DFT results

| Compound | Symmetry | Case | Functional | On-site force constant of Se (softest direction) [eV/Å²] | On-site force constant of Se (intermediate direction) [eV/Å²] | On-site force constant of Se (stiffest direction) [eV/Å²] |
|---|---|---|---|---|---|---|
| wurtzite AlN | #186 | point defect Se_N, net charge +1 e | GGA-PBEsol | 17.2 | 18.3 | 18.3 |